First-principles data

Within r²SCAN, TiWPtAl3 (Amm2, orthorhombic) is found to have a maximum distance from W to its first-shell neighbors of 3.002 Å. WTiMo2Te8 (Pmm2, orthorhombic) (at 1 GPa) was studied in r²SCAN+rVV10, where its maximum distance from W to its first-shell neighbors equals 2.724 Å and its volume change equals -2.838 %. Nb3W2Mo (P2/m, monoclinic) (+2.25% uniaxial strain along [001]) was studied in r²SCAN, where its maximum distance from W to its first-shell neighbors equals 3.310 Å and its mean strain normal to the load axis equals -0.799 %. nickel tungstate (NiWO4) (P2/c, monoclinic) (+1.5% biaxial strain in the (100) plane) was studied in HSE06 (remark: not the ground state), where its maximum distance from W to its first-shell neighbors equals 2.126 Å and its out-of-plane strain normal to (100) equals -1.397 %. Within r²SCAN, W5Ag (Cmmm) is found to have a maximum distance from W to its first-shell neighbors of 3.255 Å. WAl2 (Cmcm) (at 1.5 GPa) was studied in r²SCAN, where its maximum distance from W to its first-shell neighbors equals 3.111 Å and its volume change equals -0.865 %. tungsten trioxide (WO3) (Pbcn, orthorhombic) (+0.5% uniaxial strain along [100]) was studied in HSE06, where its maximum distance from W to its first-shell neighbors equals 2.115 Å and its mean strain normal to the load axis equals -0.069 %. Within r²SCAN, WPdPt (Cmcm, orthorhombic) (+2.4% biaxial strain in the (100) plane) is found to have a maximum distance from W to its first-shell neighbors of 2.829 Å and an out-of-plane strain normal to (100) of -1.335 %. Within r²SCAN+D3(BJ), ordered TiW0.5Mo0.5SSe3 (Pmm2, orthorhombic) is found to have a maximum distance from W to its first-shell neighbors of 2.531 Å. Within r²SCAN, W2IrNi (Pmm2, orthorhombic) (+1.5% uniaxial strain along [100]) is found to have a maximum distance from W to its first-shell neighbors of 2.813 Å and a mean strain normal to the load axis of -0.381 %. NbW3 (Immm, orthorhombic) (at 4 GPa) was studied in r²SCAN, where its maximum distance from W to its first-shell neighbors equals 2.776 Å and its volume change equals -1.378 %. monoclinic zinc tungstate (-1.2% uniaxial strain along [001]) was studied in r²SCAN, where its maximum distance from W to its first-shell neighbors equals 2.144 Å and its mean strain normal to the load axis equals 0.444 %. Within r²SCAN, Ba2WO5 (Pnma) is found to have a maximum distance from W to its first-shell neighbors of 2.092 Å.